Within r²SCAN+rVV10, (cyclopentadienyl)tris(dimethylamido)hafnium adsorbed on a full inhibitor layer of HCOOH (bound by HCOOH → CHO2* + ½ H2; 7.4 per nm²) on bare W(110) surface (1.48 nm² supercell) is found to have a nearest-neighbor distance from the molecule's Hf to inhibitor O of 2.36 Å, a height of the precursor's Hf relative to the undisturbed layer's topmost non-H atom of 2.2 Å and a Bader net charge of the adsorbate of 0.07 e.

Within ωB97X-D3(BJ), gaseous Cr(PF3)3⁻ (sextet, anion of: tris(trifluorophosphine)chromium) (remark: a ground state's spin is unsure) is found to have a Hirshfeld atomic charge of Cr of -0.10 e, a least positive Hirshfeld charge on one trifluorophosphine ligand of -0.30 e, a most positive Hirshfeld charge on one trifluorophosphine ligand of -0.29 e, a net Hirshfeld spin population at the Cr site of 3.81, a lowest Hirshfeld spin population on one trifluorophosphine ligand of 0.24 and a highest Hirshfeld spin population on one trifluorophosphine ligand of 0.49.

Within RPBE//rev-vdW-DF2, (CH3)3CN adsorbed on Si-terminated Mo3Si(110) (remark: the same calculation in rev-vdW-DF2 missed its lab check) is found to have a reaction energy to form it from the gases CH<sub>4</sub>, NH<sub>3</sub> and H<sub>2</sub> of 3.60 eV.

Within RPBE//rev-vdW-DF2, BOC(CF<sub>3</sub>)(CHC(CF<sub>3</sub>)(O))(ads) on Ru(0001) (remark: the same calculation in rev-vdW-DF2 missed its lab check) is found to have an E<sub>f</sub> vs. BH<sub>3</sub>(g), H<sub>2</sub>O(g), CH<sub>4</sub>(g), HF(g) and H<sub>2</sub>(g) of 9.91 eV.

Within DFT (LDA), wurtzite Al<sub>0.75</sub>Sc<sub>0.25</sub>N with Be on 4.17% of the cation sites and O on 4.17% of the anion sites (zero pressure, single Al<sub>34</sub>Sc<sub>12</sub>Be<sub>2</sub>N<sub>46</sub>O<sub>2</sub> SQS realization, uniform (no nucleation or domain walls) switching through the layered hexagonal structure) (remark: the same calculation in r2SCAN+rVV10 missed its lab check; real films switch at far lower fields) is found to have an intrinsic coercive field from the maximum slope of the switching path, forward of 12.6 MV/cm and an E<sub>c</sub>,int from the path's maximum slope, backward direction of 12.2 MV/cm.

an isolated system of one neutral sodium atom and one neutral scandium atom (spin-polarized (unrestricted), lowest state found) was studied in scalar-relativistic r²SCAN, where its 2M_S at R = 0.125 Å equals 2, its 2M_S at R = 0.15 Å equals 2, its 2M_S at R = 0.25 Å equals 0.00, its 2M_S at R = 0.3 Å equals 0.00, its 2M_S at R = 0.35 Å equals 0.00 and its 2M_S at R = 0.4 Å equals 0.00.

an isolated system of one neutral iron atom and one neutral nickel atom (b = 0 trajectory on the lowest electronic state found, as a function of relative translational energy) was studied in scalar-relativistic Hartree-Fock (remark: not checked against measurements), where its distance of closest approach r<sub>0</sub> at E = 3 eV equals 1.967 Å, its distance of closest approach r<sub>0</sub> at E = 10 eV equals 1.538 Å, its distance of closest approach r<sub>0</sub> at E = 30 eV equals 1.226 Å, its distance of closest approach r<sub>0</sub> at E = 100 eV equals 0.937 Å, its distance of closest approach r<sub>0</sub> at E = 300 eV equals 0.717 Å and its distance of closest approach r<sub>0</sub> at E = 1000 eV equals 0.521 Å.

SiH3(NiPr2) adsorbed on bare TiN(100) (coverage 0.86 per nm², intact) was studied in r²SCAN+rVV10, where its Bader charge on the adsorbate (net, positive for electron loss) equals 0.08 e and its adsorption-induced work function change equals -0.12 eV.

Within r²SCAN+rVV10, single Rh atom on free-standing monolayer 1H-MoS<sub>2</sub> with a V_MoS3 vacancy complex (one Mo and three neighbouring S, cut from the upper face) (remark: this method missed its lab check) is found to have a depth of the deepest binding site below the free-atom energy (positive if bound) of 6.67 eV, an energy change on moving one Rh atom from the bulk to its most stable site of -0.88 eV and a ΔE at the most stable site, relative to an adatom on the defect-free sheet of -3.68 eV.

molecular N<sub>2</sub> trapped interstitially in an amorphous In/Ga/Zn oxide, In:Ga:Zn = 5:1:6 (E<sub>F</sub> = E<sub>CBM</sub>, with respect to N<sub>2</sub>(g)) was studied in DFT-r2SCAN (remark: a learned potential made the glass; not checked against measurements; without dispersion), where its σ(E<sub>f</sub>) across void-adjacent sites for q = 0 equals 0.29 eV.

Within ωB97M-V/SMD//B3LYP-D4 with no outer waters, the aqueous equilibrium [WOF5(OH)]²⁻ + HF ⇌ [WOF6]²⁻ + H2O (remark: not checked against measurements, and ωB97M-V/SMD's mean absolute error on binding constants is 8.1 log units) is found to have a log_10 K (25 °C) of 7.5 and a standard Gibbs free energy of reaction at 25 °C of -42.6 kJ mol⁻¹.

Within DFT-r2SCAN, an O atom (bonded to 3 In and 1 Ga; 3.20 Å from the defect) at an O vacancy holding one H (charge +1; as H on metal; the missing O was bonded to 1 In and 2 Ga; nearest metals Ga at 2.1 Å, Ga at 2.5 Å, In at 3.1 Å, Ga at 3.2 Å and Ga at 3.6 Å) in a-InGaO (In:Ga = 2:1) (remark: not checked against measurements; a learned potential made the glass; without the cell's charged background, about 0.2 eV higher per unit of positive charge; with the core hole its sign may differ) is found to have an initial-state O 1s binding energy relative to the average for oxygen in the defect-free film of 0.33 eV and an initial-state O 1s core-level binding energy shift relative to the same atom in the defect-free structure of 0.26 eV.

Within rev-vdW-DF2, SiH<sub>2</sub>SiH<sub>2</sub>(ads) → 2 SiH<sub>2</sub>(ads) on NiSi<sub>2</sub>(111) with Si termination (remark: not checked against measurements) is found to have a reaction energy with each species adsorbed separately of 0.37 eV.

Within RPBE on r²SCAN geometries, interstitial helium at an intrinsic stacking fault on the (111) plane of cubic Cu in Fm-3m, #225 (remark: not checked against measurements) is found to have a segregation energy at the lowest-energy site in the fault (negative = bound) of -0.046 eV.

Within DFT-HSE06, tungsten substituting for yttrium (WY) in cubic Y<sub>2</sub>O<sub>3</sub> (8a site, 6-fold coordinated by O, average neighbour distance 2.28 Å, with elemental reservoirs) (remark: a hybrid suits this metal reservoir poorly; not checked against measurements) is found to have a defect formation energy with E<sub>F</sub> halfway between the VBM and CBM of 4.95 eV, a ground-state defect charge for E<sub>F</sub> − E<sub>V</sub> = E<sub>g</sub>/2 of 2 e, a formation energy at the VBM for charge state +3 of -3.44 eV, a formation energy at the VBM for charge state +2 of -0.71 eV, a formation energy at the VBM for charge state +1 of 2.83 eV and a formation energy at the VBM for charge state 0 of 6.91 eV.

A silicon vacancy adjacent to substitutional selenium (VSi–SeSi) in diamond cubic Si in Fd-3m, #227 (charge -1, spin 1/2, about Cs symmetry, nucleus: Si with 4 Si at 2.36 to 2.40 Å, 4.12 Å from the atom with the most spin, mean of 2 alike) was studied in r²SCAN on HSE06 geometries (remark: sensitive to the k-mesh), where its integrated spin magnetization in the atom's Voronoi volume equals 0.034 electrons.